Computed values

Task: estimate the DFT (r2SCAN) result for hexagonal Ga3Ta2Zr3 (P63/mcm, No. 193).
Answer: computed energy band gap 0.00 eV

Task: estimate the r²SCAN shifted to the HSE06 gap result for trigonal HfRb2F6 (P-3m1, No. 164).
Answer: direct-transition absorption onset at α = 1 × 10⁴ cm⁻¹ 9.75 eV, computed absorption onset relative to the band gap 0.22 eV, direct-transition absorption onset at α = 10 × 10⁴ cm⁻¹ 9.94 eV, absorption coefficient at 589 nm from direct transitions 0.00 per μm and ideal solar conversion efficiency of a 0.5 micron thick PV cell without phonon-assisted absorption 0.0 %

Task: estimate the r²SCAN+rVV10 result for Ba2Y3S6 (C2/m).
Answer: Bader volume averaged over Ba sites 27.4 Å³, Bader volume averaged over Y sites 14.8 Å³ and Bader volume averaged over S sites 33.1 Å³

Task: estimate the DFT (r2SCAN) result for orthorhombic PtHo2 (Pnma, No. 62).
Answer: shear modulus G 25.9 GPa, E 70.0 GPa, ν 0.35, crystallographic density Dx 12 g/cm³, bulk modulus 78.0 GPa and universal elastic anisotropy (AU) 0.41

Task: estimate the DFT (r2SCAN) result for monoclinic Cu2Pd2Ta (C2/m, No. 12).
Answer: Fermi-level DOS including spin-orbit effects 0.28 per eV per atom

Q: What does DFT (r2SCAN) give for monoclinic Pd3NiTiZrHfAs4 (Pm, No. 6)?
A: The average partial charge on hafnium by Bader partitioning is 1.70 e, the average partial charge on zirconium by Bader partitioning is 1.73 e, the average partial charge on titanium by Bader partitioning is 1.44 e, the average partial charge on nickel by Bader partitioning is -0.16 e, the average partial charge on palladium by Bader partitioning is -0.47 e and the average partial charge on arsenic by Bader partitioning is -0.82 e.

Q: What does r²SCAN+rVV10 give for LaAlTe2 (Pm)?
A: The conduction-band effective mass is 0.46 m₀.

Task: estimate the DFT (r2SCAN) result for tetragonal Ga4ZrSc2 (I4/mmm, No. 139).
Answer: perceptual lightness L* 73, CIE a* 5, CIELAB yellow-blue coordinate b* -1 and chroma in the CIE L*a*b* colour space 5

Q: What does DFT (r2SCAN) give for cubic ZnPdRhHf (F-43m, No. 216)?
A: The Fermi-level DOS including spin-orbit effects is 0.58 per eV per atom.

Task: estimate the DFT (r2SCAN) result for LaMn2Rh3 (P6/mmm).
Answer: Re εr at 633 nm wavelength -5.9 and ε″(633 nm) 22

Task: estimate the DFT (r2SCAN) result for orthorhombic TaHfB3 (Cmcm, No. 63).
Answer: second-order elastic constant C44 239 GPa, second-order elastic constant C55 276 GPa and second-order elastic constant C66 267 GPa

Task: estimate the r²SCAN+rVV10 result for orthorhombic ordered AgSn0.5Si0.5Te2 (Fmm2, No. 42).
Answer: hole eff. mass (b direction) 0.19 m₀, hole effective mass along the a axis 0.44 m₀ and hole mass parallel to the c-axis 0.59 m₀